Calculations on a two-dimensional crystal of SnTiHfS6 (space group Cm) (1L) with HISS yield a computed band gap of 2.0 eV. With r2SCAN, we obtain for Zn substituting for Al (site 3 of 3) in Cu4Al3 (space group R3m) (4.76% Zn) a density of states within about 0.4 eV of the Fermi level of 0.278 states/eV per atom. With rMS-RPBEl, we obtain for Ta<sub>Zr</sub> (site 1 of 2) in Zr<sub>3</sub>MoRu<sub>2</sub>Si<sub>3</sub> (space group Cm) (1 of 9 replaced) a density of states within about 0.4 eV of the Fermi level of 0.372 states/eV per atom. Calculations on Sr<sub>4</sub>Ca<sub>3</sub>Zn<sub>2</sub> (space group C2/m) with SevenNet-l3i5 (machine-learned potential) (remark: doubtful: it relaxed to a cell whose proportions differ from the given one's by over 8%) yield a bulk modulus of 12 GPa. Calculations on P<sub>O</sub> (site 1 of 2) in ramsdellite TiO<sub>2</sub> (1 of 16 replaced) with MACE-MPA-0 (machine-learned potential) yield a substitution energy of 6.5 eV. Calculations on K<sub>Ag</sub><sup>×</sup> in KMgAgSe<sub>2</sub> (space group Cmme) (supercell size: 30 atoms, reference: pure elements) with PBEsol yield a defect formation energy of -1.1 eV. Calculations on a (110) film of GdPtSi (about 7 Å thick, with Ni for the outermost Pt) with HSE06 yield a net moment of 2.5 μB per atom. With PBEsol, we obtain for ordered Mg<sub>2.5</sub>Zn<sub>0.5</sub>Ga<sub>2</sub> (space group P4/mmm) a bulk modulus of 51 GPa. Calculations on Se<sub>Cl</sub> in Rb<sub>4</sub>AuI<sub>2</sub>Cl (space group P2/m) (1 of 4 replaced) with revM11 yield a computed gap between filled and empty levels of 6.491 eV and a net spin moment of the cell of 1 μB. Calculations on a TaWMo<sub>2</sub>(010) slab (space group Immm) (film thickness 6.7 Å) with PBEsol yield a work function of 4.8 eV. With r²SCAN+D3(BJ), we obtain for a sheet of MoSTe (space group Pmmn) (2L) an ionization potential of 5.1 eV. With r2SCAN, we obtain for Hf<sub>Ta</sub> in TaNbMoP<sub>3</sub> (space group P3m1) (1 of 4 replaced) a density of states within about 0.4 eV of the Fermi level of 0.330 states/eV per atom. Calculations on the (11-20) surface of LiSrP (space group P63/mmc) (10.9 Å film) with r2SCAN yield an ionization potential of 3.5 eV. Calculations on Cr<sub>12</sub>Co<sub>3</sub>Ru (space group Fm-3) with SevenNet-0 (machine-learned potential) yield a transverse speed of sound in a polycrystal of 2.747 km/s and an elastic Debye temperature of 406.5 K. Calculations on Er<sub>Nb</sub> in trigonal LiNbO<sub>3</sub> (1 of 8 replaced) with PBEsol yield a net spin moment of the cell of 5 μB and a largest spin moment on one atom of 3.144 μB. With LDA, we obtain for Fe<sub>5</sub>Co (space group P-1) a computed band gap of 0.0 eV. Calculations on V<sub>C</sub><sup>×</sup> in Ti<sub>2</sub>NbCN<sub>2</sub> (space group I4/mmm) (supercell size: 30 atoms, reference: pure elements) with HSE06 (remark: doubtful: it includes the strain energy of another functional's geometry) yield a defect formation energy of 0.5 eV. With PBEsol, we obtain for LiBiZr<sub>2</sub>O<sub>6</sub> (space group R3) a bulk modulus of 94 GPa. Calculations on Ta<sub>2</sub>Co<sub>3</sub>Au<sub>2</sub> (space group R-3m) with LDA yield a density of states within about 0.2 eV of the Fermi level of 0.813 states/eV per atom. Calculations on Y3Cu4Zn2 (space group C2/m) with PBEsol yield an energy of formation of -0.3 eV per atom. Calculations on a MgRuCoGe(110) slab (space group F-43m) (film thickness 18.8 Å) with PBEsol yield a surface energy of 1.8 J/m². Calculations on the (11-20) surface of CsRbPtC2 (space group P3m1) (8.2 Å film) with GW (G₀W₀@r²SCAN) yield a computed band gap of 1.4 eV. Calculations on Ca2Ru4B2SnSi3 (space group I4mm) with BEEF-vdW (remark: doubtful: it includes the strain energy of another functional's geometry) yield an energy of formation of -0.4 eV per atom. With PBEsol, we obtain for a sheet of MgCd<sub>2</sub>Cl<sub>6</sub> an electron affinity of 3.7 eV. Calculations on a SrZnGa(100) slab (space group Imm2) (film thickness 6.9 Å) with r2SCAN yield a mean distance to the nearest neighbour of 2.876 Å, a distance between the film's outermost nuclei of 5.149 Å and a shortest distance between two atoms of 2.610 Å. With PBEsol, we obtain for SrMgCu<sub>2</sub>Zn<sub>2</sub> (space group P-3m1) a density of states within about 0.2 eV of the Fermi level of 0.442 states/eV per atom, a shear modulus (Hill average) of 28.57 GPa, a Young's modulus (Hill average) of 73.66 GPa, an elastic constant C11 of 121.6 GPa, an elastic constant C12 of 47.56 GPa and an elastic constant C13 of 30.35 GPa. With r²SCAN+rVV10, we obtain for a SrSn<sub>2</sub>Te<sub>3</sub>(110) slab (space group Pmc2<sub>1</sub>) (film thickness 4.0 Å) an electron affinity of 3.6 eV. With HSE06, we obtain for a TiCuSn<sub>4</sub>(101) slab (space group P4/mcc) (film thickness 6.3 Å) a density of states within about 0.2 eV of the Fermi level of 0.401 states/eV per atom. With r2SCAN, we obtain for a Pd<sub>2</sub>Bi(110) slab (space group Cmc2<sub>1</sub>) (film thickness 10.1 Å) a density of states within about 0.2 eV of the Fermi level of 0.519 states/eV per atom. Calculations on an Y<sub>4</sub>HfN<sub>5</sub>(110) slab (space group I4/m) (film thickness 10.7 Å) with r2SCAN yield a work function of 1.8 eV. Calculations on V<sub>Se</sub><sup>×</sup> (site 1 of 2) in Pd<sub>3</sub>NiSe<sub>6</sub> (space group R3) (supercell size: 30 atoms, reference: pure elements) with HSE06 (remark: doubtful: it includes the strain energy of another functional's geometry) yield a defect formation energy of 0.7 eV. With r2SCAN, we obtain for CdGa<sub>4</sub>Sb<sub>4</sub>S (space group R3m) an energy of formation of -0.3 eV per atom.